B2GP-PLYP-D3(BJ)//ωB97X-D3(BJ) run on gaseous Ge2H4, name: digermene (remark: not checked against measurements; spin-contaminated) finished: negative-ion vertical detachment energy = 1.94 eV
RPBE run on C substituting for Si at the coincidence interface of Si-terminated CoSi2(111) with Si-terminated 3C-SiC(111), one solute atom per 1.10 nm², matched at 9:13 surface cells, rotated by 13.9°, SiC strained by 1.5% and 1.5% (remark: the same calculation in r2SCAN missed its lab check; an idealized interface, with no sites tried inside the SiC; includes a transfer of charge that parted faces wouldn't have) finished: Rice-Wang change in cleavage work per impurity atom (negative when embrittling), impurity left on the SiC side of the cleaved interface = 0.36 eV
RPBE + Boltzmann transport run on C54 TiSi2 (space group Fddd, orthorhombic), a < b < c axis setting (remark: the same calculation in r2SCAN missed its lab check) finished: a-axis phonon-limited resistivity at 295 K = 11.2 micro-ohm cm, phonon-limited electrical resistivity along b at 295 K = 12.5 micro-ohm cm, c-axis phonon-limited resistivity at 295 K = 12.8 micro-ohm cm, average electrical resistivity over crystal directions at 295 K, phonon scattering only = 12.2 micro-ohm cm
PBEsol on r2SCAN geometries run on W_Ni in a-Ni50Ta50, average over sites (remark: not checked against measurements; a learned potential made the glass; only 2 sites gave a value) finished: substitution energy with bulk W and bulk Ni as reference states = 1.25 eV
DFT-HSE06 run on zinc-blende SiGe (space group F-43m, cubic), Fe substitutional on Si (Fe_Si), atomically ordered alloy, net magnetization 4 μB/cell (q = 0), 5 μB/cell (q = -1) (remark: the spin is unsure; such values missed their lab check) finished: relaxation energy in charge state 0, from the equilibrium geometry of charge state -1 = 0.04 eV, Huang–Rhys factor S for relaxation in charge state 0 from the geometry of charge state -1 = 2.6, effective phonon energy ħΩ in charge state 0, along the 0/-1 configuration coordinate = 15 meV, relaxation energy in charge state -1, from the equilibrium geometry of charge state 0 = 0.05 eV, Huang–Rhys factor S for relaxation in charge state -1 from the geometry of charge state 0 = 3.1, effective phonon energy ħΩ in charge state -1, along the 0/-1 configuration coordinate = 17 meV
binary-encounter-Bethe (BEB) theory on Hartree-Fock orbitals with an ωB97M-V threshold run on gaseous GaH(OEt), name: ethoxohydridogallium (remark: not checked against measurements) finished: peak total electron-impact ionisation cross-section = 10.2 Å², peak position of the electron-impact ionization cross section = 79 eV
DFT-HSE06 run on C interstitial near the SiO2/4H-SiC(11-20) interface, 0.9 Å into the 4H-SiC from interface 1, bonded to 1 C + 2 Si at charge +2, bonded to 1 C + 3 Si at charge -2, Fermi level at the VBM of 4H-SiC, against graphite (remark: one site in one model; a lower state of another sort isn't counted; not checked against measurements) finished: E_form(q = -1) = 6.78 eV
LAK on r2SCAN geometries run on amorphous Ga-Zn-O with Ga:Zn = 5:1, Zn atom (bonded to 4 O; 2.39 Å from the defect) at interstitial H (charge -1; as a hydroxyl; nearest metals Ga at 2.3 Å, Zn at 2.4 Å, Ga at 2.5 Å, Ga at 2.6 Å and Ga at 2.7 Å) (remark: such values missed their lab check; a learned potential made the glass; metals trap two of the electrons, and in HSE06 such forms are almost never as stable as charge +1; includes a lasting rearrangement of the glass) finished: C_Q(⁶⁷Zn) = 22.1 MHz
RPBE ΔSCF on r2SCAN+rVV10 geometries run on adsorbate-free Mo (110) facet, C atom (in C4H12N2Sn; bonded to 3 H and N; one of 4 alike) of reacted Sn(NMe2)4 (split into C4H12N2Sn (on Mo) and 2 × C2H6N (on Mo)), θ = 0.89 nm⁻² (remark: not checked against measurements; other products may be lower; the hole is probably overscreened in this small cell; a charge-transfer final state, so the main line may lie higher) finished: C 1s binding energy shift with respect to C bound to 3 H and one N in gas-phase TDMASn after adding the work function of the adsorbate-free surface = -0.32 eV
DFT-r2SCAN run on low-density a-InGaZnO4 model with ρ = 4.75 g·cm⁻³, Ga atom (neighbours O at 1.83, 1.85 and 1.89 Å; nearest metal Ga at 2.90 Å; 1.66 Å from the defect) with the most spin in its sphere at an O vacancy (charge +1; the missing O was bonded to 2 Ga and 1 Zn; nearest metals Ga at 1.7 Å, Ga at 1.9 Å, Zn at 2.3 Å, Ga at 3.6 Å and In at 3.8 Å) (remark: a learned potential made the glass; this form is never the stable one in HSE06) finished: s-projected atomic spin population (PAW sphere) = 0.053 electrons, atomic p spin population (PAW sphere) = 0.065 electrons, d spin density integrated over the atom's PAW sphere = 0.015 electrons
DFT-HSE06 run on baddeleyite-type HfO2, P substitutional on O (P_O), 3-fold Hf-coordinated O site, mean distance 2.08 Å, total magnetic moment 0 μB for q = +1 and 1 μB for q = 0 (remark: it has rearranged away from the named sites; a lower electronic state was found; one charge is never the lowest (negative U); the host also self-traps holes; such energies were too low in their lab check) finished: vertical emission energy for radiative hole capture at charge state 0 = 1.56 eV, vertical excitation energy from the VBM to the defect level, initial charge state +1 = 5.49 eV
scalar-relativistic r2SCAN run on isolated Mn⁰–Pb⁰ atom pair, lowest-energy electronic state found finished: energy of the second-lowest electron configuration found relative to the lowest at r = 2 Å = 0.88 eV, energy of the second-lowest electron configuration found relative to the lowest at r = 2.2 Å = 0.73 eV, energy of the second-lowest electron configuration found relative to the lowest at r = 2.4 Å = 0.59 eV